First-principles data

Crystal	Space group	Case	Functional	Remark	Result
B₅GaN₃Sb₃	No. 5	at 3 GPa	PBE+D3(BJ)	doubtful: the gap is so narrow that the bands may be inverted	mean electron mass 0.47 m_e
Br₂CsFPb	No. 123	-2.25% uniaxial strain along [110]	rev-vdW-DF2	-	hole mass (harmonic mean over directions) 0.218 m_e; energy relative to the unstrained cell 0.937 meV/atom; uniaxial stress, positive in tension -0.367 GPa
N₂SiZn	No. 156	+0.75% biaxial strain in the (0001) plane	vdW-DF-cx	-	lowest optical phonon at the zone centre (negative if imaginary) 166.3 cm⁻¹
FeSi	No. 194	started as wurtzite	DFT-r2SCAN	-	density of states within about 0.2 eV of the Fermi level 0.627 states/eV per atom; mean Fermi velocity 4.165 10⁵ m/s; spin polarisation near the Fermi level -45.49 %; largest spin moment on one atom 2.157 μB
Sc	No. 191	-	WC	-	density of states within about 0.4 eV of the Fermi level 1.776 states/eV per atom
Co4Ni3Cu	Pmmm	-1.5% uniaxial strain along [010]	PET-OMat-S (machine-learned potential)	-	energy relative to the unstrained cell 1.228 meV/atom; uniaxial stress, positive in tension -2.361 GPa
Li16Nb2N8O	R-3	-0.75% biaxial strain in the (11-20) plane	PET-OMat-S (machine-learned potential)	-	energy relative to the unstrained cell 0.576 meV/atom; mean in-plane stress, positive in tension -1.296 GPa
MgO₂Zn	No. 99	-1.5% uniaxial strain along [001]	DFT-PBEsol	-	lowest optical phonon at the zone centre (negative if imaginary) 98.92 cm⁻¹; mean electronic relative permittivity 4.182; long-wavelength refractive index (mean over directions) 2.045; birefringence (extraordinary less ordinary index) -0.042
Sc5GaN6	C2/m	-	PBE0+D3(BJ)-ATM	-	calculated band gap 2.04 eV
MnFeCoNi5	Pmm2	+1.2% biaxial strain in the (001) plane	PET-OMat-S (machine-learned potential)	-	energy relative to the unstrained cell 1.894 meV/atom; mean in-plane stress, positive in tension 2.227 GPa
AlIn₇N₆Sb₂	No. 6	-	PET-OMat-S (machine-learned potential)	-	bulk modulus 41 GPa
HfSe₂	No. 205	-	PBE+D3(BJ)	-	energy of formation -1.04 eV/atom